At the r²SCAN+D3(BJ) level, CsPbF$_3$ [Amm2] (remark: doubtful: it includes the strain energy of another functional's geometry) shows an E$_f$ of -2.71 eV per atom.

According to rev-vdW-DF2, NbAsI [P-6m2] has an E$_f$ of -0.27 eV per atom.

At the PBEsol level, Ga3Al3As5Sb [P3m1] shows an E$_f$ of -0.32 eV per atom.

At the LDA level, Sb$_2$IrCoO$_6$ [P4mm] (remark: doubtful: it includes the strain energy of another functional's geometry) shows an E$_f$ of -1.12 eV per atom.

At the LDA level, CdSnO$_3$ [Cm] shows an E$_f$ of -1.48 eV per atom.

At the PBEsol level, Ag$_2$In$_2$SeTe$_3$ [C2] shows an E$_f$ of -0.25 eV per atom.

At the rev-vdW-DF2 level, ZnCTe$_2$ [R3m] shows an E$_f$ of 0.67 eV per atom.

According to r2SCAN, B$_3$N$_2$P [P3m1] has an E$_f$ of -0.59 eV per atom.

At the LDA level, ordered SnS$_{0.5}$Se$_{0.5}$ [Pmn2$_1$] shows an E$_f$ of -0.45 eV per atom.

According to MACE-MPA-0 (machine-learned potential), YAuO3 [R32] has an E$_f$ of -1.63 eV per atom.

According to PET-OMat-S+D3(BJ) (machine-learned potential), AuGaGeSe$_4$ [I-4] has an E$_f$ of -0.29 eV per atom.

At the PBEsol level, Al$_5$ZnO$_8$ [F-43m] shows an E$_f$ of -2.72 eV per atom.